First-principles data

Crystal & Case & Theory & Remark & Result \\
\hline
gas-phase reaction P(iBu)3 → PH(iBu)2 + Me2C=CH2 & - & ωB97M(2)//PBE0-D3(BJ) & not checked against measurements & H$_{TS}$ − H$_{reactants}$ at 298 K, single step 312.7 kJ mol⁻¹ \\
gas-phase reaction AlEt2Cl + H2O → AlEt2(OH) + HCl & - & r²SCAN-D4//ωB97M-V & not checked against measurements; the saddle lies below the separated products; the reactants first form a complex; the barrier from the reactants' complex may be much higher & single-step enthalpy of the transition state relative to separated reactants at 298 K -10.5 kJ mol⁻¹ \\
gas-phase protolysis Rh(Me-amd)(CO)2 + HCOOH → Rh(HCOO)(CO)2 + HMe-amd & HMe-amd: N,N'-dimethylacetamidine, Me-amd: N,N'-dimethylacetamidinate & PW6B95-D3(BJ)//ωB97X-D3(BJ) & the same calculation in ωB97M-V missed its lab check on activation energies; the saddle lies below the separated products & activation enthalpy at 298 K relative to the separated reactants on the singlet surface 8.2 kJ mol⁻¹ \\
gas-phase reaction Sc(N(CH3)2)3 → ScH(N(CH3)2)2 + CH3NCH2 & - & optB88-vdW//PBE0-D3(BJ) & the same calculation in ωB97M-V missed its lab check on main-group barriers; the saddle lies below the separated products & transition-state enthalpy relative to reactants at 298 K, one step 93.8 kJ mol⁻¹ \\
gas-phase reaction Al(CH3)2Cp → Al(cyclo[CCHCHCHCH])(CH3) + CH4 & - & r²SCAN+rVV10//PBE0-D3(BJ) & the same calculation in ωB97M-V missed its lab check on main-group barriers & transition-state enthalpy relative to reactants at 298 K, one step 257.3 kJ mol⁻¹ \\
gas-phase reaction Te(OEt)2 + NH3 → Te(NH2)(OEt) + EtOH & - & PBE0-D3(BJ) & not checked against measurements; the barrier from the reactants' complex may be much higher & single-step enthalpy of the transition state relative to separated reactants at 298 K 63.8 kJ mol⁻¹; ΔS^‡ of the elementary step at 298 K and 1 bar, vs. separated reactants -150 J/(mol K) \\
gas-phase silylation Si(CH3)3(N(CH3)2) + SiH4 → CH3N(CH3)Si(CH3)2SiH3 + CH4 & - & ωB97M-V//ωB97X-D3(BJ) & not checked against measurements & activation enthalpy at 298 K relative to the separated reactants on the singlet surface 304.9 kJ mol⁻¹ \\
gas-phase reaction SnCl4 + H2O → SnCl3(OH) + HCl & - & CCSD(T)//PBE0-D3(BJ) & not checked against measurements; the barrier from the reactants' complex may be much higher & single-step enthalpy of the transition state relative to separated reactants at 298 K 66.7 kJ mol⁻¹ \\